Simulation summary

transition-state theory on optB88-vdW//r2SCAN+rVV10 gives the reaction [C6H6N]* + HfCl4 → Cl* + [C6H6N]HfCl3 at a full inhibitor layer of aniline (bound by aniline + OH* → C6H6N* + H2O; 4.6 per nm²), less one molecule per cell, on hydroxylated monoclinic HfO2(-111), with 2.3 terminal OH and 2.3 bridging OH per nm² (1.31 nm² cell, gas at 10 Pa) (remark: not checked against measurements; from a constrained structure, not a true saddle; the top may be a constrained point on the way into the layer; with estimated vibrations) a log10 of the site-normalized net reaction rate in s⁻¹ at 150 °C, with competing channels neglected of -0.9, a log10 of the site-normalized net reaction rate in s⁻¹ at 250 °C, with competing channels neglected of -0.8 and a log10 of the site-normalized net reaction rate in s⁻¹ at 350 °C, with competing channels neglected of -0.9.